First-principles data

rhombohedral SnRuAs2 (R3m), under an applied pressure of 2 GPa; WC; density of states within about 0.2 eV of the Fermi energy: 0.571 states/eV per atom; average electron speed at the Fermi level: 4.854 10⁵ m/s
CrTi2HfN4 (Pmmm), -1% biaxial strain in the (001) plane; DFT (PBEsol); density of states within about 0.2 eV of the Fermi energy: 0.377 states/eV per atom; spin polarisation in the vicinity of the Fermi level: -4.70 %; highest spin moment of any atom: 1.744 Bohr magnetons; strain energy: 3.748 meV/atom; average of the two in-plane principal stresses (tension taken as positive): -6.059 GPa
tetragonal Li2Ag3 (I4/mmm); revPBE (remark: doubtful: the k-mesh, or the interpolation on it, may be too coarse); density of states within about 0.2 eV of the Fermi energy: 0.284 states/eV per atom
monoclinic PtNi3Si4 (Pm); DFT (PBEsol); density of states within about 0.2 eV of the Fermi energy: 0.268 states/eV per atom
cubic HfZrW4 (F-43m); vdW-DF-C09; density of states within about 0.2 eV of the Fermi energy: 0.438 states/eV per atom
Ta3As5 (P4/mmm); DFT (r2SCAN); density of states within about 0.2 eV of the Fermi energy: 0.684 states/eV per atom
ZnGeN2 (P-6m2); PBE+D3(BJ); density of states within about 0.2 eV of the Fermi energy: 0.335 states/eV per atom
tetragonal Ni2InSn (P4mm), under an applied pressure of 4 GPa; DFT (PBEsol); density of states within about 0.2 eV of the Fermi energy: 0.382 states/eV per atom; average electron speed at the Fermi level: 5.997 10⁵ m/s
bcc elemental iron (Im-3m), (001)-plane biaxial strain: +3%; DFT (r2SCAN); density of states within about 0.2 eV of the Fermi energy: 0.726 states/eV per atom; average electron speed at the Fermi level: 4.476 10⁵ m/s; spin polarisation in the vicinity of the Fermi level: -64.97 %; highest spin moment of any atom: 2.687 Bohr magnetons [expt.: unstrained Fe (bcc, Im-3m): ordered moment = 2.2 μB (for Fe, 0 K, neutron diffraction)]
tetragonal Zn4ZrSb2As2 (P4/mmm), (001)-plane biaxial strain: -3%; DFT (PBE); density of states within about 0.2 eV of the Fermi energy: 0.364 states/eV per atom; average of the two in-plane principal stresses (tension taken as positive): -3.634 GPa
β-molybdenum monoboride (Cmcm); rSCAN; density of states within about 0.2 eV of the Fermi energy: 0.422 states/eV per atom; average electron speed at the Fermi level: 6.060 10⁵ m/s
cubic NiTiSb (F-43m); DFT (PBEsol); density of states within about 0.2 eV of the Fermi energy: 1.075 states/eV per atom; average electron speed at the Fermi level: 2.477 10⁵ m/s; isotropically averaged Drude plasma energy: 3.624 eV; product of resistivity and electron mean free path, averaged over directions: 10.75 10⁻¹⁶ Ω m²
orthorhombic CaYAl8 (Cmmm), uniaxial [010] strain of +1.2%; DFT (LDA); density of states within about 0.2 eV of the Fermi energy: 0.469 states/eV per atom; strain energy: 0.595 meV/atom; applied uniaxial stress (σ > 0 for tension): 1.046 GPa
rhombohedral HfZr (R-3m), under an applied pressure of 3 GPa; rev-vdW-DF2; density of states within about 0.2 eV of the Fermi energy: 1.437 states/eV per atom; average electron speed at the Fermi level: 4.815 10⁵ m/s; enthalpy difference with respect to the P-6m2 structure: 57.31 meV/atom
TaNb2Te6, sheet; DFT (PBE); density of states within about 0.2 eV of the Fermi energy: 0.671 states/eV per atom
hexagonal TiNbAlC (P-6m2), uniaxial [0001] strain of +2%; DFT (r2SCAN); density of states within about 0.2 eV of the Fermi energy: 0.331 states/eV per atom